Computed values

Calculations on Ba on Hf's site next to interstitial Cu in monoclinic HfO2 [P21/c] (in its lowest form at each charge) with DD-r2SCAN (remark: not checked against measurements) yield a relaxation volume in charge state 0 of 26.6 Å3.
With ωB97M-V/C-PCM//B3LYP-D4, we obtain for the aqueous cleavage of the Si-C bond of Si(OH)2F-CH2SiH3 (a cluster model of SiC or SiCO) by water (helped by ethylenediamine) (3 further explicit waters, etchant at 1 mol/L, associative path) (remark: this method missed its lab check; the change with temperature is unreliable) a log10 of the pseudo-first-order Eyring rate constant per bond in s⁻¹ at 80 °C and 1 mol/L etchant of -7.2.
Calculations on a Ga atom (bonded to 4 O; 2.39 Å from the defect) at an O vacancy holding two H (charge +2; as one H on metal and a hydroxyl; the missing O was bonded to 3 Ga; nearest metals Ga at 1.7 Å, Ga at 2.1 Å, Ga at 2.9 Å, Ga at 3.3 Å and Ga at 3.4 Å) in amorphous Ga2O3 with DFT (r2SCAN) (remark: such values missed their lab check; a learned potential made the glass) yield a C_Q(⁷¹Ga) of 32.1 MHz and a quadrupole asymmetry parameter η of 0.11.
With rev-vdW-DF2//r2SCAN+rVV10, we obtain for the etch step (*O)3Si(CH3) + HF(g) + HF(g) → (*O)3SiF + CH4(g) + HF(g) (HF replacing CH3, with a second HF as the proton's relay) on (101) face of α-cristobalite SiO2 carrying 4.9 Si-CH3 per nm² (1.63 nm² cell) (remark: not checked against measurements) an E_coads (both molecules before reaction, negative when bound) of -0.90 eV, an energy of the separated products relative to the separated reactants of -1.52 eV, a reaction energy before product desorption (relative to isolated reactants) of -1.89 eV and an E_des (both gaseous products together) of 0.38 eV.
Calculations on an In atom (bonded to 4 O; 3.68 Å from the defect) at an O vacancy holding one H (charge +1; as H on metal; the missing O was bonded to 1 In and 3 Zn; nearest metals Zn at 1.7 Å, In at 1.9 Å, Zn at 2.2 Å, Zn at 2.7 Å and In at 3.3 Å) in amorphous In-Zn-O with In:Zn = 1:2 with DFT (r2SCAN) (remark: not checked against measurements; a learned potential made the glass; without the cell's charged background, about 0.2 eV higher per unit of positive charge; with the core hole its sign may differ) yield an initial-state chemical shift of the In 1s binding energy from its mean in the defect-free film of 0.23 eV and a change in the atom's initial-state In 1s binding energy on introducing the defect of 0.08 eV.
With r2SCAN+rVV10, we obtain for adsorbed Pd cluster of size n = 6 on Al(111) (remark: this method missed its lab check; reactions weren't searched for, so a lower one may exist) an energy of a surface-bond-breaking form relative to the ground-state intact form of -1.79 eV.
Calculations on an O atom (neighbours Zn at 1.91 Å (which has 4 O), In at 2.12 Å (5 O), In at 2.13 Å (6 O), In at 2.52 Å (4 O); 3.52 Å from the defect) at an O vacancy holding one H (charge -1; as H on metal; the missing O was bonded to 3 In; nearest metals In at 2.1 Å, In at 2.2 Å, In at 2.3 Å, Zn at 3.1 Å and Zn at 3.2 Å) in amorphous In-Zn oxide (In:Zn = 1:1) with DFT (r2SCAN) (remark: not checked against measurements; a learned potential made the glass; it may ionize in a larger cell; metals trap two of the electrons, and in HSE06 such forms are almost never as stable as charge +1; without the cell's charged background, about 0.2 eV higher per unit of positive charge; with the core hole its sign may differ) yield an initial-state chemical shift of the O 1s binding energy from its mean in the defect-free film of -0.23 eV and a change in the atom's initial-state O 1s binding energy on introducing the defect of -0.69 eV.
With DFT (r2SCAN), we obtain for a Zn atom (bonded to 4 O; 3.58 Å from the defect) at interstitial H (charge -1; as a hydroxyl; nearest metals Zn at 2.4 Å, Zn at 2.5 Å, Ga at 2.6 Å, Ga at 2.7 Å and Zn at 2.7 Å) in amorphous Ga-Zn-O with Ga:Zn = 1:1 (remark: such values missed their lab check; a learned potential made the glass; metals trap two of the electrons; includes a lasting rearrangement of the glass) a zinc-67 quadrupolar coupling C_Q of 26.6 MHz and a quadrupole asymmetry parameter η of 0.49.
With rev-vdW-DF2, we obtain for the reaction chd* → cyclo[CH2CHCHCHCHCH]* + H* on Ru(0001) precovered with 1.3 hfac per nm² (1.59 nm² cell, chd: 1,3-cyclohexadiene, hfac: hexafluoroacetylacetonate) (remark: this method missed its lab check on clean surfaces' barriers; any barrier to entering the layer is left out) a transition-state energy relative to the gas-phase reactant of -2.70 eV.
Calculations on CH3CHI adsorbed on (CH3)3CN-precovered Mo(110) with 2.9 (CH3)3CN per nm² (1.75 nm² cell) with r2SCAN+rVV10//rev-vdW-DF2 (remark: the same calculation in rev-vdW-DF2 missed its lab check on clean surfaces) yield a formation energy relative to CH4(g), HI(g) and H2(g) of 2.54 eV.
With r2SCAN+rVV10, we obtain for a substrate-free Hf0.5Zr0.5O2 film 8 cation layers thick, cut parallel to the (101) plane of the non-polar Pbcn crystal (indexed on a 4.9 × 5.7 × 5.2 Å cell, Hf and Zr in alternate planes, with 2 H2O taken up on each face per 41 Å² cell) (remark: not checked against measurements; it may have no barrier to the lower form; sensitive to the arrangement of H; only metastable) an expansion (+) or contraction (−) of the 1–2 cation layer spacing relative to bulk (numbering starts at the face with the higher vacuum level) of -11.2 %, an expansion (+) or contraction (−) of the 2–3 cation layer spacing relative to bulk (numbering starts at the face with the higher vacuum level) of 6.1 %, an expansion (+) or contraction (−) of the 3–4 cation layer spacing relative to bulk (numbering starts at the face with the higher vacuum level) of -2.7 %, an expansion (+) or contraction (−) of the 4–5 cation layer spacing relative to bulk (numbering starts at the face with the higher vacuum level) of 0.9 %, an expansion (+) or contraction (−) of the 5–6 cation layer spacing relative to bulk (numbering starts at the face with the higher vacuum level) of -2.0 % and an expansion (+) or contraction (−) of the 6–7 cation layer spacing relative to bulk (numbering starts at the face with the higher vacuum level) of 4.6 %.
With RPBE on rescaled r2SCAN geometries, we obtain for one I atom captured by the Ti monovacancy in TiSi2 [Fddd] (I next to 4 Ti and 10 Si, one Si atom moved from its own site to a site of Ti, including the vacancy's formation, I taken from HI with release of H2, removed Ti referred to the pure element) (remark: not checked against measurements) an E_sol (no ZPE) of 6.45 eV and a solution energy E_sol with r²SCAN ZPE of 6.48 eV.
Calculations on Nb_4/GaN(10-10) (clean surface) (lowest form found, unreacted with the surface) with HSE06+D3(BJ)//r2SCAN+rVV10 (remark: the same calculation in r2SCAN+rVV10 missed its lab check; rests on an intact structure that is metastable against reacting with the surface; the flat form isn't level) yield a fragmentation energy into adsorbed clusters of 2 and 2 atoms of 1.97 eV.
With RPBE ΔSCF on r2SCAN+rVV10 geometries, we obtain for a C atom (in a molecule with no bond to the surface; bonded to 3 H and Si; one of 6 alike) of intact adsorbed SiMe3(NHSiMe3) on pristine iridium (111) substrate (coverage 0.98 per nm²) (remark: its lab check passed, but had no case like this; at best metastable, as a reacted form is lower; the hole is probably overscreened in this small cell) a binding energy of the C 1s photoemission line (zero at the Fermi level, calibrated using one measured line) of 283.96 eV.
With DFT (r2SCAN), we obtain for As on Te's site next to Cl on Te's site in zinc-blende CdTe [F-43m] (charge 0, Cs symmetry, further mode above the host's phonon bands: the 2nd highest of 3, largest on an As with 4 Cd as neighbours) (remark: the structure may be metastable in r2SCAN) a harmonic wavenumber of 213 1/cm.
With binary-encounter-Bethe (BEB) theory on Hartree-Fock orbitals with an ωB97M-V threshold, we obtain for gaseous InCl(OtBu) (name: (tert-butoxo)chloroindium) (remark: this method missed its lab check) a total electron ionization (EI) cross-section maximum of 18.5 Å².